First-principles data

Interstitial C in monoclinic HfO2 [P21/c] (net spin 0 μB at charge +2 and 1 μB at charge +1) was studied in HSE06, where its mass-weighted atomic displacement between the relaxed +2 and +1 charge states equals 2.69 amu^½ Å and its ΔR$_{max}$ between charge states +2 and +1 equals 0.16 Å.
An Ir$_{\mathrm{i}}$ center in β-Si$_3$N$_4$ (net magnetization 2 μB (q = +1), 1 μB (q = 0)) was studied in HISS, where its mass-weighted atomic displacement between the relaxed +1 and 0 charge states equals 8.13 amu^½ Å and its ΔR$_{max}$ between charge states +1 and 0 equals 0.56 Å.
Within r2SCAN, an Au$_{\mathrm{i}}$ center in alpha-quartz SiO$_2$ (net magnetization 1 μB (q = +2), 0 μB (q = +1)) (remark: one charge would lose its carrier to a band) is found to have a mass-weighted atomic displacement between the relaxed +2 and +1 charge states of 2.82 amu^½ Å and a ΔR$_{max}$ between charge states +2 and +1 of 0.28 Å.
Within r2SCAN, Ni on Si's site in 4H-SiC [P63mc] (on the hexagonal site of Si, net spin 3 μB at charge -1 and 2 μB at charge -2) is found to have a mass-weighted atomic displacement between the relaxed -1 and -2 charge states of 0.67 amu^½ Å and a ΔR$_{max}$ between charge states -1 and -2 of 0.07 Å.
The Se$_{\mathrm{Si}}$-Se$_{\mathrm{Si}}$ associate in c-Si (net magnetization 1 μB (q = +1), 0 μB (q = 0)) was studied in r2SCAN (remark: depends on the cell's size), where its mass-weighted atomic displacement between the relaxed +1 and 0 charge states equals 0.44 amu^½ Å and its ΔR$_{max}$ between charge states +1 and 0 equals 0.02 Å.